DFT results

crystal; method; remark; hopping barrier on the upper terrace [eV]; hopping barrier along the step's foot [eV]; barrier for descending the step by a hop, from its upper edge [eV]; Ehrlich-Schwoebel barrier by a hop (descent saddle less terrace saddle) [eV]; barrier for descending the step by exchange, from its upper edge [eV]; Ehrlich-Schwoebel barrier by exchange (descent saddle less terrace saddle) [eV]
isolated Cu adatom at an Ge-alloyed B-type step edge on Cu(111) (Ge in alternate edge sites); r2SCAN+rVV10; "this method missed its lab check on barriers; the added element's arrangement is assumed"; 0.105; 0.427; 0.437; 0.583; 0.056; 0.203